DFT results

- electron-induced heterolysis ReO2(OH) → ReO2⁺ + OH⁻ in the gas phase: B2GP-PLYP-D3(BJ)//ωB97X-D3(BJ) (remark: not checked against measurements; a ground state's spin is unsure) thermochemical threshold energy at 0 K 12.57 eV
- (0001) face of bare ruthenium, ordered monolayer of the carboxylic acid C7H6O2 (R-COOH → RCOO* + ½ H2, R = phenyl), 3.97 molecules per nm², 2 per cell: rev-vdW-DF2 (remark: not checked against measurements) reaction energy per molecule (from the uncoated surface and the gas, negative if favourable) -1.73 eV, reaction energy per area (from the uncoated surface and the gas, negative if favourable) -6.9 eV/nm², work function of the uncoated surface 5.34 eV
- thermal ALD of RuAl on Al-terminated RuAl(100) from Ru(dmbd)(CO)3, then Al(C2H5)3, doses: 10 Pa for 2 s then 100 Pa for 10 s, with 5 s purges, dmbd: 2,3-dimethylbutadiene: a mean-field microkinetic model on optB88-vdW//rev-vdW-DF2 (worse than guessing on published processes) (remark: this model missed its lab check; growth from the precursor alone may be false; the model has no sink for the precursor's carbon, so any that stays limits growth; no growth of RuAl, with solid C favoured; that may be false, as this functional puts deposition too far uphill) net Al growth per cycle (100 °C) 0.00 atoms/nm², net Ru growth per cycle (100 °C) 0.00 atoms/nm²
- polar orthorhombic (Pca21) ZrO2 with Ti on 9.38% of the cation sites, stress-free, one quasi-random Zr29Ti3O64 cell: r²SCAN+rVV10 effective coordination number of Ti 5.5, mean bond length of Ti 1.981 Å, effective coordination number of Zr 6.6, mean bond length of Zr 2.140 Å, effective coordination number of O 3.3, mean bond length of O 2.121 Å
- Ta((CH3)3CN)(HN(CH3)2)(N(CH3)2)(NH2) adsorbed on N-terminated ε-TaN(10-11): rev-vdW-DF2 shortest bond from adsorbate Ta to surface N 2.29 Å, shortest bond from adsorbate Ta to surface Ta 2.84 Å, shortest bond from adsorbate N to surface Ta 2.05 Å, C-C bond length within the adsorbate 1.54 Å, longest Ta-N bond length within the adsorbate 2.37 Å, longest C-N bond length within the adsorbate 1.50 Å
- NH2* → NH* + H* on Al/Co-terminated CoAl(110): rev-vdW-DF2 N-H distance in the transition state (breaking bond) 1.41 Å, magnitude of the transition state's imaginary frequency (rigid slab) 1012 cm-1, net Bader charge on the adsorbate in the transition state -0.89 e, zero-point correction to the forward barrier -0.17 eV
- dissociation of adsorbed SiHI into adsorbed SiI and an adsorbed H atom on Si-terminated MnP-type RhSi(011) (axes b < a < c): optB88-vdW//rev-vdW-DF2 (remark: the same calculation in rev-vdW-DF2 missed its lab check) activation barrier from the adsorbed reactant 0.30 eV
- amorphous InGaZnO4 (a-InGaZnO4), Zn atom (bonded to 5 O; 3.40 Å from the defect) at interstitial H (charge -1; as H on metal; nearest metals Ga at 1.6 Å, Zn at 1.8 Å, Ga at 2.9 Å, In at 3.0 Å and Ga at 3.2 Å): LAK on r²SCAN geometries (remark: such values missed their lab check; a learned potential made the glass; usually not the lowest form at this charge; the sign means little, as η is near 1) quadrupole coupling C_Q of ⁶⁷Zn 15.8 MHz
- S substituting for Si at the coincidence interface of B20 CoSi(001) with O-terminated α-quartz SiO2(0001), one solute atom per 1.54 nm², matched at 8:7 surface cells, rotated by 0°, SiO2 strained by 2.9% and 1.8%: RPBE (remark: not checked against measurements; an idealized interface, with no sites tried inside the SiO2; the partner has distorted; the host has moments that may be an artifact; the interface was relaxed in a higher electronic state) segregation energy from a substitutional site in bulk CoSi (negative if bound) (most stable site) -1.83 eV
- hydroxylated α-Al2O3(0001), with 15.3 bridging OH per nm², Ge atom (bonded to 2 H, and to O of the surface) of intact adsorbed GeH2, coverage 0.73 per nm²: r²SCAN ΔSCF on r²SCAN+rVV10 geometries (remark: its lab check passed, but had no case like this; a 3p hole stands in for the 3d one) core-level Ge 3d5/2 binding energy (from the vacuum level of the adsorbate-free surface, calibrated to one measured line) 34.01 eV
- bare AlAs(110) surface, reaction Sb (adatom) + As (top layer) → Sb (top layer) + As (adatom) (an adatom's exchange into the top layer), 1.36 nm² cell: RPBE//r²SCAN+rVV10 (remark: not checked against measurements; a lower path may exist) activation barrier 1.34 eV, reverse barrier 0.80 eV
- N on O's site in amorphous In-Ga oxide (In:Ga = 1:2), at an O site originally bonded to Ga at 1.82 Å, In at 2.10 Å, In at 2.21 Å: HSE06 (remark: a learned potential made the glass; not checked against measurements, and a related check on crystals missed; a single hole may be bound too weakly; one site in one model) transition level below conduction band (+1/0) 1.54 eV, transition level below conduction band (0/-1) 0.87 eV, transition level above valence band (+1/0) 1.26 eV, transition level above valence band (0/-1) 1.93 eV
- polar Pca2₁ ZrO2 containing Sb on 6.25% of cation sites together with compensating O-site vacancies on 1.56% of O sites, stress-free, one quasi-random Zr30Sb2O63 cell, lowest unconstrained path found for polarization reversal in 32 formula units: r2SCAN (remark: not checked against measurements) switching barrier 34.0 meV per formula unit
- amorphous In-Ga-Zn oxide (In:Ga:Zn = 1:1:2), O atom (bonded to 1 In, 1 Ga and 1 Zn; 2.68 Å from the defect) at an O vacancy holding one H (charge +1; as H on metal; the missing O was bonded to 2 Ga and 1 Zn; nearest metals Ga at 1.8 Å, Ga at 2.1 Å, Ga at 3.2 Å, Zn at 3.4 Å and Zn at 3.4 Å): LAK on r²SCAN geometries (remark: such values missed their lab check; a learned potential made the glass; includes a lasting rearrangement of the glass) quadrupole coupling C_Q of ¹⁷O -5.14 MHz
- (2×1)-reconstructed Si(100) carrying one H on every dimer atom, etch step Cl2(g) → Cl (held as an anion, near the surface but with no covalent bond to it) + Cl (on a further Si and a further Si), with the surface's Si-Si parted (the first reaction of Cl2 near the Si-Si back bond of (*Si)2SiCl2; once the site has reacted with 1 HCl), 1.18 nm² cell: HSE06-D3(BJ)//r²SCAN+rVV10 (remark: not checked against measurements) adsorption energy before reaction (negative if bound) -0.31 eV, reaction energy (from the separated reactants to the product) -1.36 eV
- initially bare Ge(100), with buckled dimers (p(2×2)), after adsorbing 1.6 N per nm², reaction N(g) → N(surface), 1.28 nm² cell: RPBE//r²SCAN+rVV10 (remark: r2SCAN+rVV10 missed its lab check on metals; a rebuilt layer, which a real surface needn't reach) mean reaction energy (from zero up to this coverage) -4.47 eV
- gaseous MoOFCl, name: chlorofluorooxomolybdenum: ωB97X-D3(BJ) zero-point energy 0.166 eV
- wurtzite GaN doped with 8.33% Lu on the cation sites, (0001) film at +2% biaxial strain, one quasi-random Ga44Lu4N48 cell, lowest unconstrained path found for polarization reversal in 48 formula units: HSE06 on r²SCAN+rVV10 geometries calculated band gap (at the transition state) 2.79 eV
- hexagonal GeO2, point defect V_O, charge +1, spin 1/2, about C1 symmetry, nucleus: O with 2 Ge at 1.74 to 1.77 Å, 1.77 Å from the atom with the most spin, the lower in isotropic coupling's size of 2 such: PBEsol on HSE06 geometries (remark: this charge is never the stable one) isotropic ¹⁷O hyperfine coupling a -22.3 MHz, axial ¹⁷O hyperfine coupling b (A∥ = a + 2b) -22.3 MHz, quadrupole coupling eQVzz/h of ¹⁷O -6.49 MHz, net spin on the atom (in its Voronoi cell) 0.133 electrons
- isolated neutral Ca–Mn diatomic system, lowest electronic state found, classical scattering by the repulsive part of the potential, by centre-of-mass energy: scalar-relativistic LDA (remark: not checked against measurements) momentum-transfer cross section (at 100 eV) 2.99 Å², momentum-transfer cross section (at 300 eV) 1.80 Å², momentum-transfer cross section (at 1000 eV) 0.967 Å², momentum-transfer cross section (at 3000 eV) 0.463 Å²
- wurtzite AlN with Mg on 8.33% of the cation sites and Si on 8.33% of the cation sites, (0001) film at -2% biaxial strain, one quasi-random Al40Mg4Si4N48 cell, single domain: r2SCAN (remark: not checked against measurements) elastic constant C11 429 GPa, elastic constant C12 164 GPa, elastic constant C13 107 GPa, elastic constant C33 418 GPa, elastic constant C44 110 GPa
- bare TiN(100) surface, MoCl5 adsorbed on a full inhibitor layer of HCOOH (bound by HCOOH → CHO2* + ½ H2; 5.6 per nm²), 1.78 nm² cell: r²SCAN+rVV10 (remark: the adsorbed precursor is ionized, so this holds only at about one per cell) shortest distance from the molecule's Cl to an inhibitor's H 2.48 Å, height of the precursor's Mo above the undisturbed layer's top heavy atom 3.3 Å, net Bader charge of the adsorbed molecule -0.75 e
- gaseous Zr(hmds)(C5H5)Cl2, from the crystal with space group P-1, 2 formula units per primitive cell, hypothetical packing copied from the Ti analogue: rev-vdW-DF2 dipole moment 3.45 D, mean Zr-Cl bond length 2.388 Å, mean Zr-N bond length 2.052 Å, mean Zr-C bond length 2.538 Å
- gas-phase dissociative electron attachment e⁻ + InEt2Cl → InEtCl + C2H5⁻: PBE0-D3(BJ)//ωB97X-D3(BJ) (remark: not checked against measurements) thermochemical threshold energy at 0 K 2.63 eV